Simulation summary

MoSi₂ (space group I4/mmm), randomly distributed substitutional P on Si sites, Si-site fraction 5%, overall site fraction 3.2/100 / DFT-PBEsol / mass per unit volume: 6.37 g/cm³ / ΔV/V0 vs. the defect-free crystal with equal site count (uncertainty ≥ 0.5 percentage points): -0.2 %
the reaction Ni(iPr-dad)* → Ni(CH3CH(CH3)NCHCHNC(CH3)CH3)* + H* on Ni(111), iPr-dad: 1,4-diisopropyl-1,4-diazabutadiene / harmonic transition-state theory on RPBE//rev-vdW-DF2 / log10(k1/s⁻¹), forward step, T = 200 °C: 5.9 / log10(k1/s⁻¹), forward step, T = 300 °C: 7.1 / log10(k1/s⁻¹), forward step, T = 400 °C: 8.0 / log10(k_rev/s⁻¹) at 300 °C, per site at unit coverages: 6.1
amorphous InGaZnO4 with 6.9 OH per nm², reaction O-H* + Hf(NMe2)4 → O-Hf(NMe2)3* + HNMe2 (Hf(NMe2)4 = tetrakis(dimethylamido)hafnium) at a full inhibitor layer of aniline (bound by aniline + OH* → C6H6N* + H2O; 4.3 per nm²), 1.16 nm² cell, gas at 10 Pa / transition-state theory on r2SCAN+rVV10 (remark: not checked against measurements; a higher saddle may lie on the way; may be too low, as electrons probably enter the slab's coarsely sampled conduction band; one patch of a glass that a learned potential made; the slab has a lower form; with estimated vibrations) / log10 of the first-order pre-exponential factor for reaction of the adsorbed species in s⁻¹ at 250 °C: 9.6 / lg(k/s⁻¹) for the reaction starting from the adsorbed state, 250 °C: -26.9
nitrogen-on-oxygen substitutional defect in amorphous indium-gallium-zinc oxide (In:Ga:Zn molar ratio of 2:2:1), EF = EC, μ = ½E(N₂) and ½E(O₂), site with original d(O–Ga) = 1.84 Å, d(O–Zn) = 2.02 Å, d(O–In) = 2.09 Å / HISS (remark: a learned potential made the glass; not checked against measurements, and a related check on crystals missed; one site in one model) / energy required to form the defect in charge state +1: 6.18 eV / energy required to form the defect in charge state -1: 4.09 eV
gas-phase dissociative ionization e⁻ + NiMe → Ni + CH3⁺ + 2 e⁻ / r2SCAN-D4//ωB97X-D3(BJ) (remark: not checked against measurements; the double hybrid and the other functionals disagree; an electronic state is unsure) / thermochemical threshold at 0 K: 12.56 eV
(2×1)-reconstructed Si(100) carrying one H on every dimer atom, etch step (*Si)SiF3 + HF(g) + HF(g) → *SiH + HF(g) + SiF4(g) (HF breaking the last Si-Si back bond, with a second HF as the proton's relay; once the site has reacted with 2 HF), 1.18 nm² surface cell / transition-state theory on HSE06-D3(BJ)//r2SCAN+rVV10 (remark: r2SCAN+rVV10 missed its lab check on barriers) / log10 of the kinetic constant in s⁻¹ for the adsorbed molecule passing over the barrier at 25 °C: -16.5 / log10 of the kinetic constant in s⁻¹ for the adsorbed molecule passing over the barrier at 250 °C: -4.3 / log10 of the kinetic constant in s⁻¹ for the adsorbed molecule passing over the barrier at 600 °C: 2.2
beta-Si₃N₄, complex of a C atom occupying a Si lattice site and an O interstitial, charge -1, spin 1/2, about C1 symmetry, nucleus: Si with 4 N at 1.71 to 1.74 Å, 1.71 Å from the atom with the most spin / hybrid DFT (HSE06) (remark: this charge is never the stable one; the isotropic part lacks core polarization) / smallest-magnitude principal value of the ²⁹Si hyperfine tensor: 29.2 MHz / ²⁹Si hyperfine parameter A2 (principal values ordered by magnitude): 32.4 MHz / ²⁹Si principal hyperfine coupling constant of largest magnitude: 33.6 MHz
decomposition of surface-bound BBB to surface-bound B2 and boron adatom on Ru(0001) / rev-vdW-DF2 / dTS(B–B) of the breaking bond: 2.13 angstrom / magnitude of the TS imaginary frequency with the slab atoms held fixed: 252 cm⁻¹ / Q_ads^TS (Bader, net): -0.04 e / ZPE correction to Ea,fwd: -0.04 eV
vapor-phase SnF₄(NH₃) splitting into neutral SnF₄ and NH₃ fragments / B2GP-PLYP-D3(BJ)//ωB97X-D3(BJ) (remark: not checked against measurements) / ΔE_diss(0 K): 1.18 eV
H₃O⁺-mediated Si–N bond hydrolysis in Si(NH₂)₃–N(CH₃)₂ (SiCN cluster model) in aqueous solution, 3 extra explicit H2O, [etchant] = 1 M, associative alternative to the lowest pathway found / r2SCAN-D4/SMD//B3LYP-D4 (remark: this method missed its lab check; ωB97M-V's Si-N barriers are far below those from measured etch rates) / ΔG‡ at 25 °C (maximum rise in G from the reactants or any prior minimum): 37.2 kJ mol⁻¹
Hf₀.₅Zr₀.₅O₂ in the polar orthorhombic Pca2_1 structure with La replacing 12.5% and Si replacing 6.25% of the cations, charge-balanced by vacancies on 3.12% of the O sites, mechanically free, single Hf₁₃Zr₁₃La₄Si₂O₆₂ SQS, monodomain, long axis as 1, polarization as 3, sign of P taken from the fluorite reference / DFT (r2SCAN) (remark: not checked against measurements; the polar phase is strongly distorted) / stiffness matrix element C11: 277 GPa / stiffness matrix element C22: 294 GPa / stiffness matrix element C33: 306 GPa / stiffness matrix element C23: 106 GPa / stiffness matrix element C13: 103 GPa / stiffness matrix element C12: 111 GPa
perovskite SrTiO₃/CaHfO₃ (111) superlattice, 2 and 2 cation planes in turn, stress-free, space group R3 / DFT-PBEsol (remark: not checked against measurements) / calculated band gap: 3.09 eV